According to DFT (r2SCAN), Tl6SeO12 (R-3, no. 148) has a 2p orbital population per O atom (occupied states) of 4.9 and a band center ε_2p − E_F of occupied O states of -2.35 eV.

At the DFT (r2SCAN) level, MnFe3Ga2 (C2/c) shows a 4p orbital population per Ga atom (occupied states) of 2.6 and a band center ε_4p − E_F of occupied Ga states of -3.96 eV.

According to DFT (r2SCAN), FeCoAlGe (F-43m, no. 216) has a 4s orbital population per Ge atom (occupied states) of 1.2, a band center ε_4s − E_F of occupied Ge states of -10.43 eV, a 4p orbital population per Ge atom (occupied states) of 2.9 and a band center ε_4p − E_F of occupied Ge states of -5.23 eV.

At the r²SCAN+rVV10 level, FrPdTe (C2/m, no. 12) shows a 4d orbital population per Pd atom (occupied states) of 9.4, a band center ε_4d − E_F of occupied Pd states of -2.52 eV, a 5s orbital population per Te atom (occupied states) of 1.8, a band center ε_5s − E_F of occupied Te states of -11.41 eV, a 5p orbital population per Te atom (occupied states) of 4.7 and a band center ε_5p − E_F of occupied Te states of -2.65 eV.

According to DFT (r2SCAN), Nb6O13 (C2/m) has a 4d orbital population per Nb atom (occupied states) of 2.7, a band center ε_4d − E_F of occupied Nb states of -5.95 eV, a 2p orbital population per O atom (occupied states) of 4.8 and a band center ε_2p − E_F of occupied O states of -5.90 eV.

At the r²SCAN+U level, Ba3VO5 (I4/mcm) shows a 5p orbital population per Ba atom (occupied states) of 5.8, a Ba 5p-band center vs. VBM (occupied states) of -13.12 eV, a 3d orbital population per V atom (occupied states) of 3.1, a V 3d-band center vs. VBM (occupied states) of -4.41 eV, a 2p orbital population per O atom (occupied states) of 5.1 and an O 2p-band center vs. VBM (occupied states) of -4.06 eV.

According to r²SCAN+rVV10, bcc elemental antimony has a 5s orbital population per Sb atom (occupied states) of 1.9, a band center ε_5s − E_F of occupied Sb states of -8.95 eV, a 5p orbital population per Sb atom (occupied states) of 3.1 and a band center ε_5p − E_F of occupied Sb states of -3.24 eV.

At the r²SCAN+U level, YbCrTeO6 (P-31c, no. 163) shows a 5d orbital population per Yb atom (occupied states) of 1.0, an Yb 5d-band center vs. VBM (occupied states) of -3.87 eV, a 4f orbital population per Yb atom (occupied states) of 13.1, an Yb 4f-band center vs. VBM (occupied states) of -1.73 eV, a 3d orbital population per Cr atom (occupied states) of 4.1 and a Cr 3d-band center vs. VBM (occupied states) of -2.01 eV.

At the DFT (r2SCAN) level, Remeika phase Sm3Co4Sn13 shows a 5p orbital population per Sn atom (occupied states) of 2.6 and a band center ε_5p − E_F of occupied Sn states of -3.35 eV.

According to DFT (r2SCAN), La2Ag2As3 (C2/m) has a 5d orbital population per La atom (occupied states) of 2.0, a 4f orbital population per La atom (occupied states) of 0.2, a La 4f-band center vs. VBM (occupied states) of -1.62 eV, a 4d orbital population per Ag atom (occupied states) of 9.8, an Ag 4d-band center vs. VBM (occupied states) of -4.70 eV and a 4s orbital population per As atom (occupied states) of 1.6.

At the DFT (r2SCAN) level, VFe4Al3 (P4/mmm, no. 123) shows a 3d orbital population per V atom (occupied states) of 3.9, a band center ε_3d − E_F of occupied V states of -2.77 eV, a 3d orbital population per Fe atom (occupied states) of 7.0, a band center ε_3d − E_F of occupied Fe states of -2.18 eV, a 3p orbital population per Al atom (occupied states) of 2.4 and a band center ε_3p − E_F of occupied Al states of -4.06 eV.

According to DFT (r2SCAN), Zr4Zn3 (P6/mmm) has a 4d orbital population per Zr atom (occupied states) of 3.3, a band center ε_4d − E_F of occupied Zr states of -1.28 eV, a 3d orbital population per Zn atom (occupied states) of 9.9 and a band center ε_3d − E_F of occupied Zn states of -7.06 eV.